{"formula": "ZrAuIn", "sg": "F-43m", "xc": "HSEsol", "computed Eg (direct) [eV]": 0.90, "density ρ [g cm⁻³]": 10.20}
{"formula": "LaP", "sg": "P63/mmc", "xc": "HSE06", "computed Eg (direct) [eV]": 0.60}
{"formula": "mercury titanate (HgTiO3)", "sg": "R-3, rhombohedral", "xc": "r²SCANh", "computed Eg (direct) [eV]": 2.85, "computed fundamental gap including spin–orbit effects [eV]": 2.77, "density ρ [g cm⁻³]": 8.04, "energy relative to the most stable decomposition products [meV/atom]": 52}
{"formula": "Al2Ga4P4S3", "sg": "Cmc21, orthorhombic", "xc": "HSE06", "computed Eg (direct) [eV]": 3.04, "computed fundamental gap including spin–orbit effects [eV]": 2.99, "density ρ [g cm⁻³]": 3.31, "energy relative to the most stable decomposition products [meV/atom]": 36}